Calculated properties

gas-phase reaction V(NtBu)(NMe2)3 → V(NtBu)(NMe2)2 + NMe2 / a collision-limit estimate on ωB97M(2)//PBE0-D3(BJ) (remark: not checked against measurements; far from the other functionals) / log10(k∞,max/s⁻¹) at 200 °C: -14.9 / log10(k∞,max/s⁻¹) at 300 °C: -8.7 / log10(k∞,max/s⁻¹) at 400 °C: -4.4
gas-phase reaction Cu(iPr-amd)2 → Cu(iPr-amd) + iPr-amd, iPr-amd: N,N'-diisopropylacetamidinato / a collision-limit estimate on ωB97M-V//PBE0-D3(BJ) (remark: not checked against measurements) / log10(k∞,max/s⁻¹) at 200 °C: -7.9 / log10(k∞,max/s⁻¹) at 300 °C: -2.7 / log10(k∞,max/s⁻¹) at 400 °C: 0.9
gas-phase reaction CoCp(C4H6) → Co(C4H6) + Cp, C4H6: butadiene / a collision-limit estimate on CCSD(T)//PBE0-D3(BJ) (remark: not checked against measurements; a ground state's spin is unsure; a large T1 diagnostic) / log10(k∞,max/s⁻¹) at 200 °C: -31.2 / log10(k∞,max/s⁻¹) at 300 °C: -22.0 / log10(k∞,max/s⁻¹) at 400 °C: -15.6
the gas-phase reaction TaEt2 → TaEt + Et / a collision-limit estimate on ωB97M-V//PBE0-D3(BJ) (remark: not checked against measurements) / log10(k∞,max/s⁻¹) at 200 °C: -13.2 / log10(k∞,max/s⁻¹) at 300 °C: -7.4 / log10(k∞,max/s⁻¹) at 400 °C: -3.4
gas-phase reaction [GaH2(vinyl)]2 → 2 GaH2(vinyl) / a collision-limit estimate on ωB97M(2)//PBE0-D3(BJ) (remark: not checked against measurements) / log10(k∞,max/s⁻¹) at 200 °C: 9.4 / log10(k∞,max/s⁻¹) at 300 °C: 11.2 / log10(k∞,max/s⁻¹) at 400 °C: 12.4
gas-phase reaction BCl2(NCO) → BCl2 + NCO / a collision-limit estimate on r²SCAN-D4//PBE0-D3(BJ) (remark: not checked against measurements) / log10(k∞,max/s⁻¹) at 200 °C: -40.0 / log10(k∞,max/s⁻¹) at 300 °C: -29.8 / log10(k∞,max/s⁻¹) at 400 °C: -22.6
gas-phase reaction [ZnMe(SMe)]2 → 2 ZnMe(SMe) / a collision-limit estimate on CCSD(T)//PBE0-D3(BJ) (remark: not checked against measurements) / log10(k∞,max/s⁻¹) at 200 °C: 7.3 / log10(k∞,max/s⁻¹) at 300 °C: 9.4 / log10(k∞,max/s⁻¹) at 400 °C: 10.8
gas-phase reaction PCl2(NCO) → PCl2 + NCO / a collision-limit estimate on CCSD(T)//PBE0-D3(BJ) (remark: not checked against measurements) / log10(k∞,max/s⁻¹) at 200 °C: -19.6 / log10(k∞,max/s⁻¹) at 300 °C: -13.0 / log10(k∞,max/s⁻¹) at 400 °C: -8.4
gas-phase reaction GaH2Me → GaH2 + Me / a collision-limit estimate on ωB97M(2)//PBE0-D3(BJ) (remark: not checked against measurements) / log10(k∞,max/s⁻¹) at 200 °C: -17.6 / log10(k∞,max/s⁻¹) at 300 °C: -11.4 / log10(k∞,max/s⁻¹) at 400 °C: -7.0
gas-phase reaction MoO(OiPr)4 → MoO(OiPr)3 + OiPr / a collision-limit estimate on r²SCAN-D4//PBE0-D3(BJ) (remark: not checked against measurements) / log10(k∞,max/s⁻¹) at 200 °C: -10.7 / log10(k∞,max/s⁻¹) at 300 °C: -5.1 / log10(k∞,max/s⁻¹) at 400 °C: -1.1
the gas-phase reaction [SnF4]2 → 2 SnF4 / a collision-limit estimate on r²SCAN-D4//PBE0-D3(BJ) (remark: not checked against measurements) / log10(k∞,max/s⁻¹) at 200 °C: 8.3 / log10(k∞,max/s⁻¹) at 300 °C: 9.9 / log10(k∞,max/s⁻¹) at 400 °C: 11.1
gas-phase reaction [AlH2(OMe)]2 → 2 AlH2(OMe) / a collision-limit estimate on r²SCAN-D4//PBE0-D3(BJ) (remark: not checked against measurements) / log10(k∞,max/s⁻¹) at 200 °C: -7.5 / log10(k∞,max/s⁻¹) at 300 °C: -2.8 / log10(k∞,max/s⁻¹) at 400 °C: 0.5
gas-phase reaction InPh3 → InPh2 + Ph / a collision-limit estimate on CCSD(T)//PBE0-D3(BJ) (remark: not checked against measurements) / log10(k∞,max/s⁻¹) at 200 °C: -14.7 / log10(k∞,max/s⁻¹) at 300 °C: -8.5 / log10(k∞,max/s⁻¹) at 400 °C: -4.2
gas-phase reaction [Zn(CF3)2]2 → 2 Zn(CF3)2 / a collision-limit estimate on r²SCAN-D4//PBE0-D3(BJ) (remark: not checked against measurements; the dimer is a loose pair) / log10(k∞,max/s⁻¹) at 200 °C: 12.2
gas-phase reaction [CaMe2]2 → 2 CaMe2 / a collision-limit estimate on r²SCAN-D4//PBE0-D3(BJ) (remark: not checked against measurements) / log10(k∞,max/s⁻¹) at 200 °C: -6.2 / log10(k∞,max/s⁻¹) at 300 °C: -1.9 / log10(k∞,max/s⁻¹) at 400 °C: 1.1
gas-phase reaction Hf(CF3)(NMe2)3 → Hf(CF3)(NMe2)2 + NMe2 / a collision-limit estimate on CCSD(T)//PBE0-D3(BJ) (remark: not checked against measurements; a species has a lower, rearranged form) / log10(k∞,max/s⁻¹) at 200 °C: -26.4 / log10(k∞,max/s⁻¹) at 300 °C: -18.2 / log10(k∞,max/s⁻¹) at 400 °C: -12.5
the gas-phase reaction Sc(OAc)3 → Sc(OAc)2 + OAc / a collision-limit estimate on r²SCAN-D4//PBE0-D3(BJ) (remark: not checked against measurements) / log10(k∞,max/s⁻¹) at 200 °C: -37.9 / log10(k∞,max/s⁻¹) at 300 °C: -27.7 / log10(k∞,max/s⁻¹) at 400 °C: -20.6
gas-phase reaction SbMe2(SH) → SbMe2 + SH / a collision-limit estimate on PBE0-D3(BJ) (remark: not checked against measurements) / log10(k∞,max/s⁻¹) at 200 °C: -12.5 / log10(k∞,max/s⁻¹) at 300 °C: -7.3 / log10(k∞,max/s⁻¹) at 400 °C: -3.6
gas-phase reaction Nb(NtBu)H3 → Nb(NtBu)H2 + H / a collision-limit estimate on PBE0-D3(BJ) (remark: not checked against measurements) / log10(k∞,max/s⁻¹) at 200 °C: -14.5 / log10(k∞,max/s⁻¹) at 300 °C: -8.9 / log10(k∞,max/s⁻¹) at 400 °C: -5.0
gas-phase reaction AlHBr2 → AlBr2 + H / a collision-limit estimate on PBE0-D3(BJ) (remark: not checked against measurements) / log10(k∞,max/s⁻¹) at 200 °C: -19.1 / log10(k∞,max/s⁻¹) at 300 °C: -12.9 / log10(k∞,max/s⁻¹) at 400 °C: -8.5
gas-phase reaction VCl3(NH2) → VCl3 + NH2 / a collision-limit estimate on PBE0-D3(BJ) (remark: not checked against measurements) / log10(k∞,max/s⁻¹) at 200 °C: -12.6 / log10(k∞,max/s⁻¹) at 300 °C: -7.3 / log10(k∞,max/s⁻¹) at 400 °C: -3.7
gas-phase reaction GaCpCl2 → GaCpCl + Cl / a collision-limit estimate on ωB97M-V//PBE0-D3(BJ) (remark: not checked against measurements) / log10(k∞,max/s⁻¹) at 200 °C: -26.8 / log10(k∞,max/s⁻¹) at 300 °C: -19.1 / log10(k∞,max/s⁻¹) at 400 °C: -13.7
gas-phase reaction AlMe2(StBu) → AlMe2 + StBu / a collision-limit estimate on CCSD(T)//PBE0-D3(BJ) (remark: not checked against measurements) / log10(k∞,max/s⁻¹) at 200 °C: -23.6 / log10(k∞,max/s⁻¹) at 300 °C: -16.2 / log10(k∞,max/s⁻¹) at 400 °C: -10.9
gas-phase reaction Pt(acac)2 → Pt(acac) + acac, acac: acetylacetonato / a collision-limit estimate on ωB97M(2)//PBE0-D3(BJ) (remark: not checked against measurements) / log10(k∞,max/s⁻¹) at 200 °C: -30.5 / log10(k∞,max/s⁻¹) at 300 °C: -21.2 / log10(k∞,max/s⁻¹) at 400 °C: -14.7
gas-phase reaction BiMe2(NH2) → BiMe2 + NH2 / a collision-limit estimate on ωB97M(2)//PBE0-D3(BJ) (remark: not checked against measurements) / log10(k∞,max/s⁻¹) at 200 °C: -8.8 / log10(k∞,max/s⁻¹) at 300 °C: -4.2 / log10(k∞,max/s⁻¹) at 400 °C: -1.1
gas-phase reaction Ni(PF3)3 → Ni(PF3)2 + PF3 / a collision-limit estimate on ωB97M(2)//PBE0-D3(BJ) (remark: not checked against measurements) / log10(k∞,max/s⁻¹) at 200 °C: -0.9 / log10(k∞,max/s⁻¹) at 300 °C: 2.4 / log10(k∞,max/s⁻¹) at 400 °C: 4.7
gas-phase reaction CoCl2(thf) → CoCl2 + THF, thf: tetrahydrofuran / a collision-limit estimate on ωB97M-V//PBE0-D3(BJ) (remark: not checked against measurements) / log10(k∞,max/s⁻¹) at 200 °C: 7.2 / log10(k∞,max/s⁻¹) at 300 °C: 9.0 / log10(k∞,max/s⁻¹) at 400 °C: 10.2
the gas-phase reaction CdH → Cd + H / a collision-limit estimate on ωB97M(2)//PBE0-D3(BJ) (remark: not checked against measurements) / log10(k∞,max/s⁻¹) at 200 °C: 5.8 / log10(k∞,max/s⁻¹) at 300 °C: 7.3 / log10(k∞,max/s⁻¹) at 400 °C: 8.3
the gas-phase reaction ZnCl2(thf) → ZnCl2 + THF, thf: tetrahydrofuran / a collision-limit estimate on ωB97M-V//PBE0-D3(BJ) (remark: not checked against measurements) / log10(k∞,max/s⁻¹) at 200 °C: 9.0 / log10(k∞,max/s⁻¹) at 300 °C: 10.4 / log10(k∞,max/s⁻¹) at 400 °C: 11.5
gas-phase reaction BiH2(OEt) → BiH2 + OEt / a collision-limit estimate on ωB97M-V//PBE0-D3(BJ) (remark: not checked against measurements) / log10(k∞,max/s⁻¹) at 200 °C: -5.7 / log10(k∞,max/s⁻¹) at 300 °C: -1.4 / log10(k∞,max/s⁻¹) at 400 °C: 1.6
gas-phase reaction BF3(OMe2) → BF3 + Me2O / a collision-limit estimate on ωB97M(2)//PBE0-D3(BJ) (remark: not checked against measurements) / log10(k∞,max/s⁻¹) at 200 °C: 11.4 / log10(k∞,max/s⁻¹) at 300 °C: 12.5
the gas-phase reaction Al(NHMe)3 → Al(NHMe)2 + NHMe / a collision-limit estimate on ωB97M(2)//PBE0-D3(BJ) (remark: not checked against measurements) / log10(k∞,max/s⁻¹) at 200 °C: -26.0 / log10(k∞,max/s⁻¹) at 300 °C: -18.1 / log10(k∞,max/s⁻¹) at 400 °C: -12.5